First-principles data

Within DFT-r2SCAN, Fe6Si5 (C2/m) is found to have a d ln μ/d ln V of the magnetic moment μ of 1.75 and a bulk modulus of elasticity of 159 GPa. LaNi$_{4}$As$_{2}$ (R$\bar{3}$m) was studied in DFT-r2SCAN, where its CIE L* equals 74, its CIELAB a* equals -1, its CIELAB b* equals 2 and its colour coordinate C* (CIELAB) equals 3. Rb$_{3}$Tl$_{3}$AgCl$_{8}$ (C2/m) was studied in r²SCAN+rVV10, where its energy above the convex hull equals 99 meV per atom, its atomisation energy per atom equals 3.01 eV atom⁻¹, its theoretical density equals 4.06 g/cm³ and its formation energy per atom including spin-orbit coupling equals -1.429 eV atom⁻¹. Within DFT-r2SCAN, Tb4Rh7Sb6 (Im-3m) is found to have a Tb-5d N(E$_{F}$) per eV per Tb atom of 0.39, a Rh-4d N(E$_{F}$) per eV per Rh atom of 0.63, a Sb-5s N(E$_{F}$) per eV per Sb atom of 0.048 and a Sb-5p N(E$_{F}$) per eV per Sb atom of 0.25. Within DFT-r2SCAN, KMnCrSe3 (P21/m) is found to have a Se 4p electron count per atom (filled states) of 4.8 and a VBM-referenced center of mass of the occupied Se 4p partial DOS of -2.79 eV. Within DFT-r2SCAN, LaRh$_{2}$PtB (P4/mmm) is found to have a Re ε$_{r}$ at 633 nm wavelength of 9.2 and an imaginary permittivity ε″ at 633 nm of 27. TaMnB$_{2}$ (Pnma) was studied in DFT-r2SCAN, where its principal component of the electric field gradient at the tantalum site equals 13.8 ×10²¹ V/m², its EFG asymmetry (Ta) equals 0.30, its Ta quadrupolar coupling magnitude equals 1061 MHz, its highest Ta NQR frequency equals 225 MHz, its principal component of the electric field gradient at the manganese site equals -2.74 ×10²¹ V/m² and its EFG asymmetry (Mn) equals 0.70. Within r²SCAN+rVV10, Ba$_{2}$SnBiP (P2$_{1}$/m) (remark: metallic, and in good metals electrons carry most of the heat) is found to have a K/G of 4.27, a v$_{l}$ of 2.57 km s⁻¹, a speed of sound (transverse waves) of 1.08 km s⁻¹, an average sound velocity of 1.23 km s⁻¹, a T$_{D}$ of 108 K and a κ$_{ph}$,min of 0.23 W m⁻¹ K⁻¹. Within DFT-r2SCAN, CeRu2Ge2 (I4/mmm) is found to have a Ge quadrupolar coupling magnitude of 35.3 MHz and a highest Ge NQR frequency of 5.88 MHz. Within DFT-r2SCAN, ScNi$_{4}$Al$_{3}$ (R$\bar{3}$m) is found to have a ΔE$_{f}$ of -0.62 eV atom⁻¹. MgRh$_{2}$Bi (P4/mmm) was studied in DFT-r2SCAN, where its Fermi-level DOS including spin-orbit effects equals 0.33 per eV per atom. Within r²SCAN+U+rVV10, KHgMnBr$_{5}$ (C2/c) is found to have a minimum Mn–Br interatomic distance of 2.50 Å, a minimum Hg–Br interatomic distance of 2.64 Å and a minimum K–Br interatomic distance of 3.25 Å.